Computed values

formula	symmetry	system	method	result
BeSiAs2	Pna21	-	HSE	net magnetic moment μ 0.00 μB/atom
GaN	-	-	r²SCAN for the defects, against the other code's G0W0 band edges	p-type limit of EF − EV(G0W0) 0.51 eV; n-type dopability limit EC − EF (EC from one-shot GW) -1.42 eV
C15 PrPt2	-	(311) face	r²SCAN	work function Φ 3.14 eV
TlCa5Ge9O24	P1	-	r²SCAN	net magnetic moment μ 0.00 μB/atom